DFT results

Q: What does PBEsol give for TaMnPt2 (I4/mmm)?
A: The net moment is 0.7 μB/atom.